Simulation summary

blue gold (In2Au) by GGA-PBEsol -> unit-cell parameter a 6.535 Å, density 10.15 g cm⁻³, mean nearest-neighbour (NN) spacing 2.830 Å [observed: a = 6.51 Å (CaF2 type), density 10.3 g/cm³]
Mn2P [P-62m], spins ferromagnetic by GGA-PBEsol -> unit-cell parameter a 6.000 Å, unit-cell parameter c 3.215 Å, density 7.001 g cm⁻³, mean nearest-neighbour (NN) spacing 2.293 Å [observed: Mn2P (Fe2P type, P-62m): a = 6.081, c = 3.46 Å, density 6.32 g/cm³]
MoSTe [#160], -1.2% biaxial strain in the (0001) plane by PBE+D3(BJ) -> unit-cell parameter a 3.288 Å, unit-cell parameter c 19.28 Å, density 7.057 g cm⁻³, mean nearest-neighbour (NN) spacing 2.508 Å, min. S–1NN distance 2.409 Å, maximum distance from S to its first-shell neighbors 2.409 Å
CuPt-ordered Ga0.5Al0.5As [#160], at 1.5 GPa by r²SCAN -> unit-cell parameter a 3.986 Å, unit-cell parameter c 19.52 Å, density 4.573 g cm⁻³, mean nearest-neighbour (NN) spacing 2.440 Å, min. Ga–1NN distance 2.442 Å, maximum distance from Ga to its first-shell neighbors 2.443 Å
CoMn3Si4 [#146], -3% uniaxial strain along [0001] by GGA-PBE -> unit-cell parameter a 6.407 Å, unit-cell parameter c 7.521 Å, density 6.262 g cm⁻³, mean nearest-neighbour (NN) spacing 2.274 Å, min. Co–1NN distance 2.218 Å, maximum distance from Co to its first-shell neighbors 2.766 Å
CuLi2KS2 [#187] by GGA-PBEsol -> unit-cell parameter a 4.532 Å, unit-cell parameter c 5.952 Å, density 2.834 g cm⁻³, mean nearest-neighbour (NN) spacing 2.679 Å
TiNbO4 [Pmn21], +1.2% biaxial strain in the (100) plane by GGA-PBEsol -> unit-cell parameter a 2.920 Å, lattice parameter b 9.582 Å, unit-cell parameter c 4.793 Å, density 5.070 g cm⁻³, mean nearest-neighbour (NN) spacing 1.982 Å, min. O–1NN distance 1.925 Å
ReWSe4 [#187], at 2 GPa by PBE+D3(BJ) -> unit-cell parameter a 3.234 Å, unit-cell parameter c 12.51 Å, density 10.06 g cm⁻³, mean nearest-neighbour (NN) spacing 2.525 Å, ⟨d_NN⟩ (W site, 6-fold coordination) 2.527 Å
Zn2MgSeTe2 [#44], -2.4% biaxial strain in the (001) plane by GGA-PBEsol -> unit-cell parameter a 4.151 Å, lattice parameter b 4.184 Å, unit-cell parameter c 18.64 Å, density 5.019 g cm⁻³, mean nearest-neighbour (NN) spacing 2.557 Å, min. Te–1NN distance 2.601 Å
WTaSe2Te2 [#187], at 2 GPa by rev-vdW-DF2 -> unit-cell parameter a 3.460 Å, unit-cell parameter c 13.08 Å, density 9.527 g cm⁻³, mean nearest-neighbour (NN) spacing 2.662 Å, min. Te–1NN distance 2.721 Å, maximum distance from Te to its first-shell neighbors 2.721 Å
InAl2N3 [#164] by GGA-PBE -> unit-cell parameter a 3.027 Å, unit-cell parameter c 7.519 Å, density 5.867 g cm⁻³, mean nearest-neighbour (NN) spacing 2.112 Å, min. Al–1NN distance 2.070 Å, maximum distance from Al to its first-shell neighbors 2.102 Å
BiCuOTe [#129] by r²SCAN -> unit-cell parameter a 4.030 Å, unit-cell parameter c 9.641 Å, density 8.826 g cm⁻³, mean nearest-neighbour (NN) spacing 2.501 Å, min. Te–1NN distance 2.648 Å, maximum distance from Te to its first-shell neighbors 2.648 Å [observed: a = 4.038, c = 9.518 Å (tetragonal layered, XRD refinement)]